DFT results

Task: estimate the DD-RSH-CAM result for Sb on Zn's site in ZnTe (F-43m) (remark: spin-orbit coupling matters here, and is left out; a lower state may be missing; a charge may not be stable).
Answer: charge-state transition level (-3/-2) referenced to the VBM 2.50 eV and charge-state transition level (-3/-2) under the CBM 0.31 eV

Task: estimate the r2SCAN result for Moᵢ in 4H-SiC (P6₃mc) (total spin moment of 2 μB in the +2 charge state and 1 μB in the +1 charge state) (remark: the spin is unsure; this method missed its lab check).
Answer: charge-state transition level (+1/+2) referenced to the VBM 0.52 eV and charge-state transition level (+1/+2) under the CBM 2.08 eV

Q: What does r2SCAN with HSE06 band edges give for Fᵢ in α-quartz GeO₂ (remark: a lower state may be missing; the host's gap may be too narrow; the carriers probably lie mostly on the host's atoms)?
A: The charge-state transition level (0/+1) referenced to the VBM is 1.66 eV, the charge-state transition level (0/+1) under the CBM is 3.83 eV, the charge-state transition level (-1/0) referenced to the VBM is 2.25 eV and the charge-state transition level (-1/0) under the CBM is 3.23 eV.

Task: estimate the r2SCAN+rVV10 with HSE06 band edges result for Re on Mo's site in 2H-MoS2 (P63/mmc) (remark: spin-orbit coupling matters here, and is left out; less sure for a partly filled d or f shell; a charge may not be stable).
Answer: charge-state transition level (-1/0) referenced to the VBM 1.46 eV and charge-state transition level (-1/0) under the CBM 0.01 eV

Q: What does HSE06 give for Cd_Al in CuAu-I Ga₀.₅Al₀.₅As (chemically ordered alloy) (remark: may be too deep; not checked against measurements)?
A: The charge-state transition level (-1/0) referenced to the VBM is 0.19 eV and the charge-state transition level (-1/0) under the CBM is 1.65 eV.

Q: What does HSE06 give for Pd_Si in β-Si₃N₄ (remark: less sure for a partly filled d or f shell; the host's gap may be too narrow)?
A: The charge-state transition level (-3/-2) referenced to the VBM is 3.97 eV, the charge-state transition level (-3/-2) under the CBM is 1.79 eV, the charge-state transition level (-4/-3) referenced to the VBM is 4.57 eV and the charge-state transition level (-4/-3) under the CBM is 1.20 eV.

Q: What does r2SCAN+rVV10+SOC give for interstitial vanadium inside the layer in free-standing monolayer 2H-WSe2 (remark: the same atoms are lower as another defect; such values missed their lab check)?
A: The charge-state transition level (0/+1) referenced to the VBM is 0.65 eV, the charge-state transition level (0/+1) under the CBM is 0.77 eV, the vacuum-referenced (+1/0) charge transition level is -4.44 eV, the charge-state transition level (-1/0) referenced to the VBM is 1.53 eV, the charge-state transition level (-1/0) under the CBM is -0.11 eV and the vacuum-referenced (0/-1) charge transition level is -3.56 eV.

Q: What does r2SCAN give for a nearest-neighbor V_O–V_O pair in rock-salt MgO (ground-state structure at each charge state q) (remark: the pair may not be bound; a doubtful electronic state; not checked against measurements)?
A: The charge-state transition level (+1/+2) referenced to the VBM is 2.59 eV, the d(ET − EV)/dp, +2/+1 level is -15 meV/GPa and the rate of change with pressure of EC − ET for the (+2/+1) level is 76 meV/GPa.

Q: What does r2SCAN with HSE06 band edges give for H_O in rhombohedral LiNbO₃ (R3c) (remark: the host's gap is unsure; this method missed its lab check)?
A: The charge-state transition level (+1/+3) referenced to the VBM is 3.04 eV and the charge-state transition level (+1/+3) under the CBM is 2.00 eV.

Q: What does DD-r2SCAN give for Au_Si in α-quartz SiO₂ (total spin moment of 0 μB in the -1 charge state and 1 μB in the -2 charge state)?
A: The charge-state transition level (-2/-1) referenced to the VBM is 7.66 eV and the charge-state transition level (-2/-1) under the CBM is 2.92 eV.

Q: What does r2SCAN give for substitutional technetium on the gallium site in monoclinic indium gallium zinc oxide (P2/m, monoclinic) (cation-ordered structure, lowest-energy configuration for each charge state) (remark: one charge would lose its carrier to a band; not checked against measurements)?
A: The charge-state transition level (0/+1) referenced to the VBM is 1.92 eV, the d(ET − EV)/dp, +1/0 level is -5 meV/GPa and the rate of change with pressure of EC − ET for the (+1/0) level is 24 meV/GPa.

Task: estimate the HSE06 result for Li_Ga in alpha-GaN (ground-state structure at each charge state q) (remark: not checked against measurements).
Answer: charge-state transition level (-2/-1) referenced to the VBM 1.18 eV, d(ET − EV)/dp, -1/-2 level -5 meV/GPa and rate of change with pressure of EC − ET for the (-1/-2) level 43 meV/GPa

Q: What does r2SCAN+rVV10+SOC give for Sb_Ge in free-standing puckered monolayer GeSe (remark: one charge is never the lowest in HSE06 (negative U); such values missed their lab check)?
A: The charge-state transition level (0/+1) referenced to the VBM is 0.76 eV, the charge-state transition level (0/+1) under the CBM is 0.80 eV, the vacuum-referenced (+1/0) charge transition level is -4.21 eV, the charge-state transition level (-1/0) referenced to the VBM is 0.97 eV, the charge-state transition level (-1/0) under the CBM is 0.60 eV and the vacuum-referenced (0/-1) charge transition level is -4.00 eV.

Experiment gives Si (Fd-3m) a defect level below the conduction band of 0.21 eV (for Sc, donor, interstitial, DLTS).
Task: estimate the r2SCAN result for interstitial Sc in diamond cubic Si (Fd-3m) (in its lowest form at each charge) (remark: the spin is unsure).
Answer: charge-state transition level (0/+1) referenced to the VBM 0.60 eV, d(ET − EV)/dp, +1/0 level -17 meV/GPa and rate of change with pressure of EC − ET for the (+1/0) level -1 meV/GPa

Q: What does HISS give for P_Hf in monoclinic HfO₂ (P2₁/c) (total spin moment of 1 μB in the 0 charge state and 0 μB in the -1 charge state) (remark: one charge is never the lowest (negative U); this method missed its lab check)?
A: The charge-state transition level (-1/0) referenced to the VBM is 3.30 eV and the charge-state transition level (-1/0) under the CBM is 3.28 eV.

Task: estimate the r2SCAN+rVV10 result for free-standing 1T-ZrSe₂ monolayer with H at the Se site (remark: a shallow level, mostly set by the cell's size; depends on the cell's size; such values missed their lab check).
Answer: charge-state transition level (0/+1) referenced to the VBM 0.68 eV, charge-state transition level (0/+1) under the CBM 0.16 eV and vacuum-referenced (+1/0) charge transition level -5.31 eV

Q: What does r2SCAN with HSE06 band edges give for N_O in tetragonal ZrO₂ (remark: the host's gap may be too narrow; this method missed its lab check)?
A: The charge-state transition level (+1/+2) referenced to the VBM is 2.27 eV, the charge-state transition level (+1/+2) under the CBM is 3.44 eV, the charge-state transition level (-1/+1) referenced to the VBM is 2.32 eV and the charge-state transition level (-1/+1) under the CBM is 3.39 eV.

Task: estimate the HSE06 result for a missing S atom in an unsupported single layer of 2H-WS₂ under an in-plane biaxial tensile strain of 2% (remark: such values missed their lab check).
Answer: charge-state transition level (-1/0) referenced to the VBM 1.75 eV, charge-state transition level (-1/0) under the CBM 0.13 eV and vacuum-referenced (0/-1) charge transition level -4.28 eV

Task: estimate the r2SCAN with HSE06 band edges result for Pdᵢ in cubic Y₂O₃ (remark: a lower state may be missing; less sure for a partly filled d or f shell; an unsure finite-size correction; the host's gap may be too narrow).
Answer: charge-state transition level (+3/+4) referenced to the VBM 0.80 eV, charge-state transition level (+3/+4) under the CBM 4.86 eV, charge-state transition level (+2/+3) referenced to the VBM 1.18 eV and charge-state transition level (+2/+3) under the CBM 4.47 eV

Task: estimate the dielectric-dependent range-separated hybrid r2SCAN result for Ga on Sn's site in free-standing monolayer SnS (puckered) (remark: such values missed their lab check).
Answer: charge-state transition level (-1/+1) referenced to the VBM 1.67 eV, charge-state transition level (-1/+1) under the CBM 1.41 eV and vacuum-referenced (+1/-1) charge transition level -4.00 eV

Q: What does r2SCAN+rVV10 with HSE06 band edges + a hydrogenic model with r2SCAN's band mass give for interstitial Mg in rhombohedral Sb2Te3 (R-3m) (remark: an unsure finite-size correction; a lower state may be missing; spin-orbit coupling matters here, and is left out; this method missed its lab check)?
A: The charge-state transition level (+1/+2) referenced to the VBM is 0.43 eV, the charge-state transition level (+1/+2) under the CBM is 0.00 eV, the charge-state transition level (0/+1) referenced to the VBM is 0.43 eV and the charge-state transition level (0/+1) under the CBM is 0.00 eV.

Q: What does r2SCAN+rVV10 give for Cl substituting for Se in free-standing monolayer GaSe (remark: such values missed their lab check)?
A: The charge-state transition level (0/+1) referenced to the VBM is 1.62 eV, the charge-state transition level (0/+1) under the CBM is 0.97 eV, the vacuum-referenced (+1/0) charge transition level is -4.46 eV, the charge-state transition level (-1/0) referenced to the VBM is 1.88 eV, the charge-state transition level (-1/0) under the CBM is 0.71 eV and the vacuum-referenced (0/-1) charge transition level is -4.20 eV.

Task: estimate the DD-RSH-CAM result for Ba_Ce in ceria (CeO₂) (remark: r2SCAN misplaces the host's 4f levels).
Answer: charge-state transition level (0/+2) referenced to the VBM 1.60 eV, charge-state transition level (0/+2) under the CBM 3.53 eV, charge-state transition level (-2/0) referenced to the VBM 1.82 eV and charge-state transition level (-2/0) under the CBM 3.31 eV

Q: What does DD-RSH-CAM give for F_O in rutile TiO₂ (remark: this method missed its lab check)?
A: The charge-state transition level (0/+1) referenced to the VBM is 3.44 eV and the charge-state transition level (0/+1) under the CBM is 0.64 eV.

Task: estimate the HSE06 result for Clᵢ in BN (F4̄3m) (remark: a lower state may be missing; not converged with the cell's size; the host's gap may be too narrow; this method missed its lab check).
Answer: charge-state transition level (-1/0) referenced to the VBM 4.39 eV and charge-state transition level (-1/0) under the CBM 1.40 eV

Q: What does HSE06 + a hydrogenic model with r2SCAN's band mass give for Zn_Al in ordered In₀.₇₅Al₀.₂₅As (P4̄3m) (chemically ordered alloy) (remark: spin-orbit coupling matters here, and is left out; not checked against measurements)?
A: The charge-state transition level (-1/0) referenced to the VBM is 0.04 eV and the charge-state transition level (-1/0) under the CBM is 0.99 eV.

Q: What does r2SCAN+rVV10+SOC give for Cl substituting for O in free-standing monolayer SnO (remark: the same atoms are lower as another defect; an unsure charge correction; such values missed their lab check)?
A: The charge-state transition level (-2/-1) referenced to the VBM is 3.42 eV, the charge-state transition level (-2/-1) under the CBM is -0.01 eV and the vacuum-referenced (-1/-2) charge transition level is -2.44 eV.

Task: estimate the G0W0 from r2SCAN + r2SCAN relaxation energies result for C_Al in zinc-blende AlAs (remark: not converged with the cell's size; not checked against measurements).
Answer: charge-state transition level (0/+1) referenced to the VBM 1.47 eV and charge-state transition level (-1/0) referenced to the VBM 1.91 eV

Q: What does DD-RSH-CAM give for Hᵢ in ordered InAs₀.₂₅P₀.₇₅ (P4̄3m) (chemically ordered alloy) (remark: a charge may not be stable; a lower state may be missing; this method missed its lab check)?
A: The charge-state transition level (-1/+1) referenced to the VBM is 1.12 eV and the charge-state transition level (-1/+1) under the CBM is 0.05 eV.

Q: What does HSE06 give for Cd_Si in zinc-blende Si₀.₅Ge₀.₅ (F4̄3m) (atomically ordered alloy, global-minimum geometry for each charge state q) (remark: the spin is unsure; not checked against measurements)?
A: The charge-state transition level (-1/0) referenced to the VBM is 0.29 eV, the d(ET − EV)/dp, 0/-1 level is -2 meV/GPa and the rate of change with pressure of EC − ET for the (0/-1) level is -16 meV/GPa.

Q: What does r2SCAN give for an extra Al atom in borophosphosilicate glass with three B and two P to 14 Si (mean over cells' lowest sites) (remark: not checked against measurements; the glass is a bond-switching model)?
A: The charge-state transition level (+1/+3) referenced to the VBM is 0.69 eV and the charge-state transition level (0/+1) referenced to the VBM is 3.53 eV.

Q: What does r2SCAN+rVV10+SOC give for W adsorbed on free-standing single-layer 2H-WTe₂ (remark: the same atoms are lower as another defect; such values missed their lab check)?
A: The charge-state transition level (0/+1) referenced to the VBM is -0.08 eV, the charge-state transition level (0/+1) under the CBM is 0.94 eV and the vacuum-referenced (+1/0) charge transition level is -4.67 eV.